Computed values

With r2SCAN meta-GGA, we obtain for Ba3EuO9Pa2 (C2, monoclinic) a volume per atom of 17 Å3/atom.